{"compound": "clean Si(001)-2×1, strained by +1.5% in its plane", "system": "neutral As atom on Si's site, simulation box cross-sectional area: 2.44 nm2", "method": "rev-vdW-DF2//r2SCAN+rVV10", "remark": "r2SCAN+rVV10 missed its lab check; a carrier lies partly on the slab's underside; the reference's carrier lies at the surface, so it depends on that one's depth", "segregation energy from the ninth atomic layer to the top atomic layer (negative if favourable) [eV]": -1.12, "energy to move the atom from the ninth to the second atomic layer, negative if favourable [eV]": -0.34, "energy to move the atom from the ninth to the third atomic layer in the trough between dimer rows, negative if favourable [eV]": -0.09, "segregation energy L9 → L3 (under a dimer row), negative if segregation is favoured [eV]": -0.28, "surface segregation energy from the 9th to the 4th atomic layer (between dimer rows), negative if favored [eV]": -0.12, "segregation energy L9 → L4 (under a dimer row), negative if segregation is favoured [eV]": -0.38}
{"compound": "bromine-covered silicon (001) 2×1 surface", "system": "neutral Te atom on Si's site, slab model with a 2.36 nm² lateral cell", "method": "RPBE//r2SCAN+rVV10", "remark": "r2SCAN+rVV10 missed its lab check", "segregation energy to the first (top) atomic layer from the 9th (negative = energetically favored) [eV]": -1.17, "E_seg, 9th → 2nd layer (negative if favorable) [eV]": -0.36, "E_seg, 9th → 3rd layer, between dimer rows (negative if favorable) [eV]": -0.05, "segregation energy to the 4th atomic layer from the 9th, between the dimer rows (negative = energetically favored) [eV]": -0.14, "ΔE_seg (L9 → L4, sub-dimer-row site), <0 favourable [eV]": 0.00, "layer-9-to-layer-6 segregation energy, negative values favour segregation [eV]": 0.02}
{"compound": "2×1-reconstructed, hydrogen-passivated silicon (001) surface under −3.0% epitaxial strain", "system": "neutral N atom on Si's site, simulation box cross-sectional area: 2.22 nm2", "method": "HSE06-D3(BJ)//r2SCAN+rVV10", "remark": "r2SCAN+rVV10 missed its lab check; includes a rearrangement of the surface; its electronic state is in doubt", "segregation energy from the ninth atomic layer to the top atomic layer (negative if favourable) [eV]": -0.66, "segregation energy L9 → L4 (under a dimer row), negative if segregation is favoured [eV]": -0.25}
{"compound": "Br-covered Si(001)-2×1", "system": "neutral Bi atom on Si's site, 2.36 nm² cell", "method": "HSE06-D3(BJ)//r2SCAN+rVV10", "remark": "r2SCAN+rVV10 missed its lab check; its electronic state is in doubt", "segregation energy to the first (top) atomic layer from the 9th (negative = energetically favored) [eV]": -0.41, "E_seg, 9th → 2nd layer (negative if favorable) [eV]": -0.22, "E_seg, 9th → 3rd layer, between dimer rows (negative if favorable) [eV]": -0.14, "ΔE_seg (L9 → L3, sub-dimer-row site), <0 favourable [eV]": 0.05, "segregation energy to the 4th atomic layer from the 9th, between the dimer rows (negative = energetically favored) [eV]": -0.18, "ΔE_seg (L9 → L4, sub-dimer-row site), <0 favourable [eV]": 0.11}
{"compound": "H-covered Si(001)-2×1", "system": "neutral Ga atom on Si's site, 2.36 nm² cell", "method": "HSE06-D3(BJ)//r2SCAN+rVV10", "remark": "r2SCAN+rVV10 missed its lab check; a state is metallic, and so sensitive to the k-mesh; its electronic state is in doubt", "segregation energy from the ninth atomic layer to the top atomic layer (negative if favourable) [eV]": 0.13, "energy to move the atom from the ninth to the second atomic layer, negative if favourable [eV]": 0.10, "energy to move the atom from the ninth to the third atomic layer in the trough between dimer rows, negative if favourable [eV]": -0.14, "segregation energy L9 → L3 (under a dimer row), negative if segregation is favoured [eV]": 0.22, "segregation energy L9 → L4 (under a dimer row), negative if segregation is favoured [eV]": 0.14, "E(layer 6) − E(layer 9), negative if favorable [eV]": -0.02}
{"compound": "clean Si(001)-2×1, strained by −3.0% in its plane", "system": "neutral S atom on Si's site, 2.22 nm² cell", "method": "r2SCAN+rVV10", "remark": "this method missed its lab check; may include the trapping of the dopant's carrier", "segregation energy to the first (top) atomic layer from the 9th (negative = energetically favored) [eV]": -3.19, "E_seg, 9th → 2nd layer (negative if favorable) [eV]": -1.33, "E_seg, 9th → 3rd layer, between dimer rows (negative if favorable) [eV]": -0.22, "segregation energy to the 4th atomic layer from the 9th, between the dimer rows (negative = energetically favored) [eV]": -0.22}
{"compound": "biaxially strained (+3.0%) clean Si(001)-(2×1)", "system": "neutral Al atom on Si's site, slab model with a 2.51 nm² lateral cell", "method": "r2SCAN+rVV10", "remark": "this method missed its lab check; a bare dimer is flat rather than buckled in some state; a structure isn't fully relaxed; on this stretched face a flat dimer may be lower; the reference has a trapped carrier, so it depends on that one's depth", "segregation energy to the first (top) atomic layer from the 9th (negative = energetically favored) [eV]": -1.28, "E_seg, 9th → 2nd layer (negative if favorable) [eV]": -0.75, "E_seg, 9th → 3rd layer, between dimer rows (negative if favorable) [eV]": -0.64, "segregation energy to the 4th atomic layer from the 9th, between the dimer rows (negative = energetically favored) [eV]": -0.43, "layer-9-to-layer-6 segregation energy, negative values favour segregation [eV]": -0.17}
{"compound": "hydrogen-covered germanium (001) 2×1 surface", "system": "neutral Al atom on Ge's site, slab model with a 1.28 nm² lateral cell", "method": "r2SCAN+rVV10", "remark": "this method missed its lab check", "segregation energy to the first (top) atomic layer from the 9th (negative = energetically favored) [eV]": 0.08, "E_seg, 9th → 2nd layer (negative if favorable) [eV]": 0.09, "E_seg, 9th → 3rd layer, between dimer rows (negative if favorable) [eV]": -0.20, "ΔE_seg (L9 → L3, sub-dimer-row site), <0 favourable [eV]": 0.32, "segregation energy to the 4th atomic layer from the 9th, between the dimer rows (negative = energetically favored) [eV]": -0.05, "ΔE_seg (L9 → L4, sub-dimer-row site), <0 favourable [eV]": 0.20}
{"compound": "H-covered Si(001)-2×1, strained by +1.5% in its plane", "system": "neutral Pb atom on Si's site, 2.44 nm² cell", "method": "rev-vdW-DF2//r2SCAN+rVV10", "remark": "r2SCAN+rVV10 missed its lab check", "segregation energy to the first (top) atomic layer from the 9th (negative = energetically favored) [eV]": -0.12, "E_seg, 9th → 2nd layer (negative if favorable) [eV]": -0.29, "E_seg, 9th → 3rd layer, between dimer rows (negative if favorable) [eV]": -0.36, "ΔE_seg (L9 → L3, sub-dimer-row site), <0 favourable [eV]": 0.10, "segregation energy to the 4th atomic layer from the 9th, between the dimer rows (negative = energetically favored) [eV]": -0.26, "ΔE_seg (L9 → L4, sub-dimer-row site), <0 favourable [eV]": 0.19}
{"compound": "clean diamond(001)-2×1", "system": "neutral Si atom on C's site, 1.01 nm² cell", "method": "r2SCAN+rVV10", "remark": "this method missed its lab check; includes a rearrangement of the surface; its electronic state is in doubt", "segregation energy to the first (top) atomic layer from the 9th (negative = energetically favored) [eV]": -3.37, "ΔE_seg (L9 → L3, sub-dimer-row site), <0 favourable [eV]": -1.59}
{"compound": "bromine-covered silicon (001) 2×1 surface", "system": "neutral Sb atom on Si's site, slab model with a 2.36 nm² lateral cell", "method": "HSE06-D3(BJ)//r2SCAN+rVV10", "remark": "r2SCAN+rVV10 missed its lab check; its electronic state is in doubt", "segregation energy to the first (top) atomic layer from the 9th (negative = energetically favored) [eV]": 0.04, "E_seg, 9th → 2nd layer (negative if favorable) [eV]": -0.04, "E_seg, 9th → 3rd layer, between dimer rows (negative if favorable) [eV]": -0.02, "ΔE_seg (L9 → L3, sub-dimer-row site), <0 favourable [eV]": 0.07, "segregation energy to the 4th atomic layer from the 9th, between the dimer rows (negative = energetically favored) [eV]": -0.08, "ΔE_seg (L9 → L4, sub-dimer-row site), <0 favourable [eV]": 0.10}
{"compound": "H-terminated diamond(001)-(2×1)", "system": "neutral Sn atom on C's site, slab model with a 1.01 nm² lateral cell", "method": "HSE06-D3(BJ)//r2SCAN+rVV10", "remark": "r2SCAN+rVV10 missed its lab check; includes a rearrangement of the surface", "segregation energy to the first (top) atomic layer from the 9th (negative = energetically favored) [eV]": -9.34, "E_seg, 9th → 2nd layer (negative if favorable) [eV]": -6.28, "E_seg, 9th → 3rd layer, between dimer rows (negative if favorable) [eV]": -3.83, "ΔE_seg (L9 → L3, sub-dimer-row site), <0 favourable [eV]": -0.37, "segregation energy to the 4th atomic layer from the 9th, between the dimer rows (negative = energetically favored) [eV]": -2.29, "ΔE_seg (L9 → L4, sub-dimer-row site), <0 favourable [eV]": 1.42}